Calculated properties

Calculations on a polar Pca2_1 HfO₂(001) slab between the C faces of two TaC(111) electrodes shorted together (8 cation planes thick, rock-salt TaC strained to fit the film, single domain, polarization counted from cubic fluorite, at the interface that the polarization points away from) with r²SCAN+rVV10 (remark: not checked against measurements; an electrode reconstructed; an interface reacted) yield a surface density of contacts between the film's Hf and the electrode's C of 14.0 per nm², a shortest Hf(film)–C(electrode) distance of 2.30 Å, an average Hf–C contact length (Hf in the film, C in the electrode) of 2.52 Å, a surface density of contacts between the film's Hf and the electrode's Ta of 20.4 per nm², a shortest Hf(film)–Ta(electrode) distance of 3.33 Å and an average Hf–Ta contact length (Hf in the film, Ta in the electrode) of 3.76 Å.